Simulation summary

formula	space group	system	functional	remark	result
α-cristobalite SiO$_2$(101) surface with 4.9 single silanol groups per nm²	-	band of the Si-O stretch of OH bonded to Si (mixed with the motion of the slab's own bonds; 4 modes per cell) at the reacting site before the step Mg-O-H* + HfCl4 → Mg-O-HfCl3* + HCl (earlier: MgCp2 binds at O-H and loses Cp as CpH, then H2O replaces the grafted group's Cp with OH, releasing CpH), 1.6 nm² supercell	rev-vdW-DF2	other bonds also changed, which the equation doesn't show	average length of the bonds undergoing the stretching vibration 1.651 Å
Cl on the Co site at the Σ11 (113)[1$\bar{1}$0] symmetric tilt grain boundary of fluorite-structured CoSi$_2$	-	boundary loaded with 1.07 solute atoms per nm²	RPBE	not checked against measurements	E$_{seg}$ (best site, relative to the matching site in bulk CoSi$_2$, negative if bound) -0.64 eV
Al(CH3)3 adsorbed on Al/Ni-terminated NiAl(110) precovered with 3.0 (EtCp) per nm²	-	1.64 nm² cell	r2SCAN+rVV10//rev-vdW-DF2	the same calculation in rev-vdW-DF2 missed its lab check on clean surfaces; it may split as it lands; the clean surface's cell may differ in width; it binds differently on the clean surface	weakening of adsorption relative to the clean surface (positive if weaker) 0.12 eV
TaN(001)–amorphous HfO$_2$–TaN(001) junction with O added at an areal density of 4.8 nm⁻²	-	added O atom (bonded to 4 Ta at 1.99 to 2.07 Å; 3.2 Å into the electrode from the electrode's outer plane) at interstitial O (3.2 Å into the electrode from the electrode's outer plane) in a stack	LAK ΔSCF on r2SCAN geometries	atoms' shifts narrowly missed their lab check; one small model of the interface; the stack has a lower, rebuilt form; includes a wider rearrangement of the stack; the shift's zero is unsure by a few tenths of an eV; includes this model's interface dipole	O 1s binding energy shift with respect to the average in defect-free amorphous HfO$_2$ at 3–5.5 Å from the metal 0.27 eV
Si2H6 adsorbed on Ru(10-15) precovered with 2.4 Me-amd per nm²	-	1.69 nm² cell, Me-amd: N,N'-dimethylacetamidinate	optB88-vdW//rev-vdW-DF2	the same calculation in rev-vdW-DF2 missed its lab check on clean surfaces; an adsorbate has partly split; an adsorbed state may be short-lived; it may split as it lands	adsorption energy, with more negative values meaning stronger binding -3.51 eV
the gas-phase protolysis W(OH)Cl5 + H2O → W(OH)2Cl4 + HCl	-	-	ωB97M-V//ωB97X-D3(BJ)	this method missed its lab check on transition metals' reaction enthalpies	enthalpy of reaction at 298 K -30.7 kJ/mol; Gibbs free energy of reaction at 100 °C and 1 bar -26.0 kJ/mol; Gibbs free energy of reaction at 200 °C and 1 bar -25.0 kJ/mol; Gibbs free energy of reaction at 300 °C and 1 bar -24.2 kJ/mol; Gibbs free energy of reaction at 400 °C and 1 bar -23.4 kJ/mol
polar orthorhombic (Pca21) Hf0.75Zr0.25O2 with Si on 6.25% of the cation sites	-	stress-free, one quasi-random Hf23Zr7Si2O64 cell, single domain, axis 1 the long one and 3 along the polarization as counted from fluorite	r2SCAN+rVV10	not checked against measurements	elastic stiffness C$_{11}$ 299 GPa; elastic stiffness C$_{22}$ 392 GPa; elastic stiffness C$_{33}$ 379 GPa; elastic stiffness C$_{23}$ 138 GPa; elastic stiffness C$_{13}$ 82 GPa; elastic stiffness C$_{12}$ 127 GPa
cleavage of the Si–O bond by H$_3$PO$_4$ in water for the SiF$_3$-OSiH$_3$ cluster model of SiO$_2$	-	1 further explicit water, etchant at 1 mol/L, a second alternative to the lowest path found, associative path	ωB97M-V/SMD//B3LYP-D4	this method missed its lab check	overall free-energy barrier ΔG‡ (25 °C, largest climb from the reactants or any earlier minimum) 57.6 kJ/mol
non-crystalline In–Ga–Zn oxide with [In]:[Ga]:[Zn] = 1:3:6	-	Ga atom (bonded to 3 O and 1 H; to 4 O without the defect; 1.70 Å from the defect) at an O vacancy holding two H (charge +2; as one H on metal and a hydroxyl; the missing O was bonded to 2 Ga and 1 Zn; nearest metals Ga at 1.8 Å, Ga at 1.9 Å, Zn at 2.6 Å, Zn at 3.2 Å and Ga at 3.4 Å)	LAK on r2SCAN geometries	such values missed their lab check; a learned potential made the glass	⁷¹Ga QCC (C_Q) 18.8 MHz
amorphous In2O3	-	O atom (bonded to 4 In; 2.44 Å from the defect) at interstitial H (charge -1; as H on metal; nearest metals In at 2.1 Å, In at 2.2 Å, In at 2.4 Å, In at 2.5 Å and In at 3.2 Å)	r²SCAN	such values missed their lab check; a learned potential made the glass; usually not the lowest form at this charge; includes a lasting rearrangement of the glass	nuclear quadrupole coupling constant C_Q of ¹⁷O 1.88 MHz; quadrupolar asymmetry 0.68
a-In-Ga-O (cation ratio In:Ga = 1:2)	-	H atom (of a hydroxyl; nearest O at 0.971 and 2.54 Å; its O has Ga at 1.93 Å (which has 5 O), In at 2.41 Å (7 O)) at interstitial H (charge +1; as a hydroxyl; nearest metals Ga at 2.3 Å, In at 2.7 Å, Ga at 3.1 Å, In at 3.3 Å and Ga at 3.3 Å)	LAK on r2SCAN geometries	such values missed their lab check, which had only other elements; a learned potential made the glass	²H quadrupole coupling constant C_Q 0.288 MHz; quadrupolar asymmetry 0.08
amorphous HfAl2O5	-	reaction Al-O + H2 → Al-H + H-O of one molecule with one Al-O bond, at one 1.79 Å bond picked as typical, with the attacked Al bonded to 4 O, and the leaving O to 2 Al and 2 Hf at angles of 107°, 109° and 110° to the bond	r2SCAN+rVV10	a learned potential made the glass; other bonds change too; the attacked bond doesn't fully break	ZPE correction to the barrier measured from the separated reactants (free gas and empty glass) 0.17 eV; ΔZPE of reaction (vs. free molecule + bare glass) 0.28 eV
4H-SiC	P6$_3$mc	C$_\text{Si}$-S$_\text{C}$ complex, 4H polytype, charge +1, Cs symmetry, local vibrational mode: the only one, mostly of atoms other than the defect's C, in a phonon gap	HSE06 at r2SCAN's lattice	its lab check passed, but had no case like this	harm. freq. 702 cm⁻¹
HI adsorbate on a bare m-ZrO$_2$($\bar{1}$11) slab	-	molecularly adsorbed at 0.75 per nm²	r2SCAN+rVV10	at best metastable, as a reacted form is lower in r2SCAN+rVV10	net Bader charge of the adsorbate 0.04 e; vacuum level shift ΔE$_{vac}$ due to adsorption -0.22 eV
rock salt Al0.67Sc0.33N with Mg on 4.17% of the cation sites and Hf on 4.17% of the cation sites	-	stress-free, one quasi-random Al28Sc16Hf2Mg2N48 cell	r2SCAN+rVV10	-	effective CN of Al 5.8; average bond length l$_{av}$ of Al 2.080 Å; effective CN of Sc 5.9; average bond length l$_{av}$ of Sc 2.170 Å; effective CN of Mg 5.8; average bond length l$_{av}$ of Mg 2.177 Å
wurtzite-phase ZnO(0001) layer between two molybdenum (110) contacts held at the same potential	-	8-cation-layer film, bcc Mo coherently strained to the film, monodomain	RPBE on r2SCAN+rVV10 geometries	the same calculation in r2SCAN+rVV10 missed its lab check; an interface reacted; carriers spilled into the film in r2SCAN+rVV10, so barriers and fields reflect a pinned band edge, not the interface; includes any change in the interface's bonding	ΔΦ$_B$ for electrons (P away from electrode − P toward electrode) -0.06 eV